Calculated properties

1. the reaction IrF4* → IrF3* + F* on Al/Ir-terminated IrAl(110): harmonic transition-state theory on optB88-vdW//rev-vdW-DF2 (remark: the same calculation in rev-vdW-DF2 missed its lab check on barriers; the saddle has no imaginary mode on a rigid slab; further bonds break past the saddle) log10 of the forward rate constant in s⁻¹ (200 °C) 7.1, log10 of the forward rate constant in s⁻¹ (300 °C) 8.3, log10 of the forward rate constant in s⁻¹ (400 °C) 9.2, log10 of the backward rate constant in s⁻¹ (300 °C, per site at unit coverages) 6.0
2. reaction Al(acac)(CH3)2* → Al(acac)(CH3)* + CH3* on Al-terminated θ-CuAl2(001), acac: acetylacetonate: harmonic transition-state theory on r²SCAN+rVV10//rev-vdW-DF2 (remark: the same calculation in rev-vdW-DF2 missed its lab check on barriers) log10 of the forward rate constant in s⁻¹ (200 °C) 9.6, log10 of the forward rate constant in s⁻¹ (300 °C) 10.1, log10 of the forward rate constant in s⁻¹ (400 °C) 10.4, log10 of the backward rate constant in s⁻¹ (300 °C, per site at unit coverages) 7.6, log10 of the reaction probability per collision from the gas (300 °C) 0.0
3. *CH₃C(O)CHC(CH₂)O → *CH₃C(O)CHCCH₂ + *O over Mo(321): harmonic transition-state theory on rev-vdW-DF2 (remark: this method missed its lab check on barriers) log10 of the forward rate constant in s⁻¹ (200 °C) 6.6, log10 of the forward rate constant in s⁻¹ (300 °C) 7.8, log10 of the forward rate constant in s⁻¹ (400 °C) 8.7, log10 of the backward rate constant in s⁻¹ (300 °C, per site at unit coverages) -4.0
4. *CH₃CC → *CH₂CC + *H over Ru(101̄5): harmonic transition-state theory on r²SCAN+rVV10//rev-vdW-DF2 (remark: the same calculation in rev-vdW-DF2 missed its lab check on barriers) log10 of the forward rate constant in s⁻¹ (200 °C) 9.9, log10 of the forward rate constant in s⁻¹ (300 °C) 10.3, log10 of the forward rate constant in s⁻¹ (400 °C) 10.6, log10 of the backward rate constant in s⁻¹ (300 °C, per site at unit coverages) 7.0
5. SiH₂I₂* → SiH₂I* + I* on O-precovered, Si-terminated tetragonal MoSi₂(112) (12.1 O/nm²), simulation cell of 1.24 nm² in the surface plane: harmonic transition-state theory on rev-vdW-DF2 (remark: this method missed its lab check on clean surfaces' barriers; the surface itself rearranges; the layer has a lower arrangement that the search missed; the barrier may be too high, as the path starts above the reactants' lowest state; the layer rearranges into a higher form than its reference, and a lower one may exist; may include a further rebuilding of the surface) log10 of the forward rate constant in s⁻¹ (200 °C) -24.8, log10 of the forward rate constant in s⁻¹ (300 °C) -18.3, log10 of the forward rate constant in s⁻¹ (400 °C) -13.7, log10 of the backward rate constant in s⁻¹ (300 °C, per site at unit coverages) -20.1
6. reaction Rh(cod)(Cp)* → Rh(cyclo[CH2CH2CHCHCH2CHCHCH])(Cp)* + H* on Rh(111), cod: 1,5-cyclooctadiene: harmonic transition-state theory on optB88-vdW//rev-vdW-DF2 (remark: the same calculation in rev-vdW-DF2 missed its lab check on barriers) log10 of the forward rate constant in s⁻¹ (200 °C) 6.3, log10 of the forward rate constant in s⁻¹ (300 °C) 7.5, log10 of the forward rate constant in s⁻¹ (400 °C) 8.4, log10 of the reaction probability per collision from the gas (300 °C) 0.0
7. formation of CH₂* and CHC* from CH₂CHC* on the Co/Si-terminated (100) facet of CoSi already carrying 15.4 Si adatoms per nm², simulation cell of 1.17 nm² in the surface plane: harmonic transition-state theory on RPBE//rev-vdW-DF2 (remark: the barrier may be too high, as the path starts above the reactants' lowest state) log10 of the forward rate constant in s⁻¹ (200 °C) -15.8, log10 of the forward rate constant in s⁻¹ (300 °C) -10.9, log10 of the forward rate constant in s⁻¹ (400 °C) -7.4
8. hydrogenation of the surface acac ligand to Hacac* by NH₃*, leaving NH₂*, on Ir(211), Hacac: acetylacetone (enol), acac: acetylacetonate: harmonic transition-state theory on r²SCAN+rVV10//rev-vdW-DF2 (remark: the same calculation in rev-vdW-DF2 missed its lab check on barriers; the barrier may be too low, as DFT didn't follow the whole path) log10 of the forward rate constant in s⁻¹ (200 °C, per site at unit coverages) 1.5, log10 of the forward rate constant in s⁻¹ (300 °C, per site at unit coverages) 3.4, log10 of the forward rate constant in s⁻¹ (400 °C, per site at unit coverages) 4.8, log10 of the backward rate constant in s⁻¹ (300 °C, per site at unit coverages) 4.2
9. elementary step TiI* → Ti* + I* on the Al-terminated (110) surface of γ-phase TiAl: harmonic transition-state theory on optB88-vdW//rev-vdW-DF2 (remark: the same calculation in rev-vdW-DF2 missed its lab check on barriers) log10 of the forward rate constant in s⁻¹ (200 °C) 3.0, log10 of the forward rate constant in s⁻¹ (300 °C) 4.6, log10 of the forward rate constant in s⁻¹ (400 °C) 5.7, log10 of the backward rate constant in s⁻¹ (300 °C, per site at unit coverages) 12.0
10. Ta(CH₃)₂Cl* → Ta(CH₃)Cl* + CH₃* on the N-terminated ε-TaN(101̄1) surface: harmonic transition-state theory on optB88-vdW//rev-vdW-DF2 (remark: the same calculation in rev-vdW-DF2 missed its lab check on barriers) log10 of the forward rate constant in s⁻¹ (200 °C) 10.8, log10 of the forward rate constant in s⁻¹ (300 °C) 11.2, log10 of the forward rate constant in s⁻¹ (400 °C) 11.5, log10 of the backward rate constant in s⁻¹ (300 °C, per site at unit coverages) 6.6
11. CH₂CH* → C₂H₂* + H* step on the Ni-terminated δ-Ni₂Si(100) slab (axes b < a < c): harmonic transition-state theory on rev-vdW-DF2 (remark: this method missed its lab check on barriers) log10 of the forward rate constant in s⁻¹ (200 °C) 3.4, log10 of the forward rate constant in s⁻¹ (300 °C) 5.1, log10 of the forward rate constant in s⁻¹ (400 °C) 6.3, log10 of the backward rate constant in s⁻¹ (300 °C, per site at unit coverages) 7.4
12. the reaction CH3C(CH2)NH2* → CH2C(CH2)NH2* + H* on Si-terminated NiSi2(111): harmonic transition-state theory on rev-vdW-DF2 (remark: this method missed its lab check on barriers) log10 of the forward rate constant in s⁻¹ (200 °C) 7.5, log10 of the forward rate constant in s⁻¹ (300 °C) 8.3, log10 of the forward rate constant in s⁻¹ (400 °C) 8.9, log10 of the backward rate constant in s⁻¹ (300 °C, per site at unit coverages) 6.6, log10 of the reaction probability per collision from the gas (300 °C) -0.1
13. the reaction CH2CH* → CH2* + CH* on Ni/Si-terminated NiSi(111): harmonic transition-state theory on RPBE//rev-vdW-DF2 (remark: the barrier may be too low, as DFT didn't follow the whole path) log10 of the forward rate constant in s⁻¹ (200 °C) -6.4, log10 of the forward rate constant in s⁻¹ (300 °C) -3.0, log10 of the forward rate constant in s⁻¹ (400 °C) -0.5, log10 of the backward rate constant in s⁻¹ (300 °C, per site at unit coverages) 0.4
14. H-elimination step cyclo[C(CCH₃)CCHCHCH]* → cyclo[C(CCH₂)CCHCHCH]* + H* on a NiAl(110) slab with Al/Ni termination: harmonic transition-state theory on RPBE//rev-vdW-DF2 log10 of the forward rate constant in s⁻¹ (200 °C) 5.9, log10 of the forward rate constant in s⁻¹ (300 °C) 7.1, log10 of the forward rate constant in s⁻¹ (400 °C) 8.0, log10 of the backward rate constant in s⁻¹ (300 °C, per site at unit coverages) 8.1
15. SiHF* → SiH* + F* on Ru/Si-terminated RuSi(110) with the CsCl structure: harmonic transition-state theory on r²SCAN+rVV10//rev-vdW-DF2 (remark: the same calculation in rev-vdW-DF2 missed its lab check on barriers; the saddle has no imaginary mode on a rigid slab) log10 of the forward rate constant in s⁻¹ (200 °C) 4.1, log10 of the forward rate constant in s⁻¹ (300 °C) 5.6, log10 of the forward rate constant in s⁻¹ (400 °C) 6.6, log10 of the backward rate constant in s⁻¹ (300 °C, per site at unit coverages) 12.3
16. the reaction Hf(NH)I2* → HfI2* + NH* on Hf/N-terminated HfN(100): harmonic transition-state theory on RPBE//rev-vdW-DF2 (remark: the program warned about an electronic state) log10 of the forward rate constant in s⁻¹ (200 °C) -9.9, log10 of the forward rate constant in s⁻¹ (300 °C) -5.9, log10 of the forward rate constant in s⁻¹ (400 °C) -3.0, log10 of the backward rate constant in s⁻¹ (300 °C, per site at unit coverages) 6.2
17. splitting of chemisorbed H₂O into adsorbed OH and a hydrogen adatom on Si-terminated Mo₅Si₃(110): harmonic transition-state theory on optB88-vdW//rev-vdW-DF2 (remark: the same calculation in rev-vdW-DF2 missed its lab check on barriers) log10 of the forward rate constant in s⁻¹ (200 °C) 7.3, log10 of the forward rate constant in s⁻¹ (300 °C) 8.1, log10 of the forward rate constant in s⁻¹ (400 °C) 8.6, log10 of the backward rate constant in s⁻¹ (300 °C, per site at unit coverages) -1.4, log10 of the reaction probability per collision from the gas (300 °C) -3.6
18. *CH₃CH₂CH → *CH₃CH₂C + *H over Ni(111): harmonic transition-state theory on r²SCAN+rVV10//rev-vdW-DF2 (remark: the same calculation in rev-vdW-DF2 missed its lab check on barriers; the saddle is mainly another motion than the bond's breaking) log10 of the forward rate constant in s⁻¹ (200 °C) 11.3, log10 of the forward rate constant in s⁻¹ (300 °C) 11.6, log10 of the forward rate constant in s⁻¹ (400 °C) 11.8, log10 of the backward rate constant in s⁻¹ (300 °C, per site at unit coverages) 6.5
19. AlH(CH₃)₂Br* + ScBr₂* -> Al(CH₃)₂Br* + ScHBr₂* on Al/Sc-terminated Al₃Sc (111): harmonic transition-state theory on r²SCAN+rVV10//rev-vdW-DF2 (remark: the same calculation in rev-vdW-DF2 missed its lab check on barriers; the saddle is only one stage's, and another may be higher; the barrier may be too low, as DFT didn't follow the whole path; DFT didn't follow the whole path) log10 of the forward rate constant in s⁻¹ (200 °C, per site at unit coverages) 13.0, log10 of the forward rate constant in s⁻¹ (300 °C, per site at unit coverages) 13.1, log10 of the forward rate constant in s⁻¹ (400 °C, per site at unit coverages) 13.0, log10 of the backward rate constant in s⁻¹ (300 °C, per site at unit coverages) 11.8
20. I transfer from adsorbed SiHI to the Si/Ti-terminated C54-TiSi₂(131) surface (unit cell with a < b < c) to give SiH* and I*: harmonic transition-state theory on RPBE//rev-vdW-DF2 log10 of the forward rate constant in s⁻¹ (200 °C) 12.2, log10 of the forward rate constant in s⁻¹ (300 °C) 12.3, log10 of the forward rate constant in s⁻¹ (400 °C) 12.3, log10 of the backward rate constant in s⁻¹ (300 °C, per site at unit coverages) 7.6
21. fragmentation of adsorbed SiIN(CH₃)₂ into N(CH₃)₂ and SiI adspecies on Si-terminated TaSi₂(101̄2): harmonic transition-state theory on r²SCAN+rVV10//rev-vdW-DF2 (remark: the same calculation in rev-vdW-DF2 missed its lab check on barriers) log10 of the forward rate constant in s⁻¹ (200 °C) 9.1, log10 of the forward rate constant in s⁻¹ (300 °C) 9.9, log10 of the forward rate constant in s⁻¹ (400 °C) 10.4, log10 of the backward rate constant in s⁻¹ (300 °C, per site at unit coverages) 7.4
22. reaction Cu(dmap)2* → Cu(dmap)* + dmap* on Cu(111), dmap: 1-dimethylamino-2-propoxide: harmonic transition-state theory on optB88-vdW//rev-vdW-DF2 (remark: the same calculation in rev-vdW-DF2 missed its lab check on barriers; the saddle has no imaginary mode on a rigid slab) log10 of the forward rate constant in s⁻¹ (200 °C) 9.3, log10 of the forward rate constant in s⁻¹ (300 °C) 9.8, log10 of the forward rate constant in s⁻¹ (400 °C) 10.2, log10 of the backward rate constant in s⁻¹ (300 °C, per site at unit coverages) 7.3, log10 of the reaction probability per collision from the gas (300 °C) 0.0
23. fragmentation of adsorbed Co(CO)₃(NO) into Co(CO)₃ and NO adspecies on Si-terminated CoSi₂(111): harmonic transition-state theory on rev-vdW-DF2 (remark: this method missed its lab check on barriers; the path may rise further; only an estimate, as no saddle converged) log10 of the forward rate constant in s⁻¹ (200 °C) 7.4, log10 of the forward rate constant in s⁻¹ (300 °C) 8.2, log10 of the forward rate constant in s⁻¹ (400 °C) 8.7, log10 of the backward rate constant in s⁻¹ (300 °C, per site at unit coverages) -2.0, log10 of the reaction probability per collision from the gas (300 °C) -5.5
24. the reaction Ir(CH2CHCH2)(CO)3* + H* → Ir(CO)3* + CH3CHCH2* on Si-terminated IrSi(011) (axes b < a < c): harmonic transition-state theory on optB88-vdW//rev-vdW-DF2 (remark: the same calculation in rev-vdW-DF2 missed its lab check on barriers; a much lower path may exist; DFT didn't follow the whole path) log10 of the forward rate constant in s⁻¹ (200 °C, per site at unit coverages) -3.9, log10 of the forward rate constant in s⁻¹ (300 °C, per site at unit coverages) -0.9, log10 of the forward rate constant in s⁻¹ (400 °C, per site at unit coverages) 1.2, log10 of the backward rate constant in s⁻¹ (300 °C, per site at unit coverages) -7.7